Simulation summary

Nb3Mo3Al2 (space group R32, No. 155) by DFT (PBEsol) (remark: doubtful) -> ab-plane electron-phonon resistivity at room temperature 102.0 uOhm cm, phonon-limited electrical resistivity ρc at room temperature 104.0 uOhm cm, λep 0.829, conduction-electron mean free path at room temperature 1.480 nm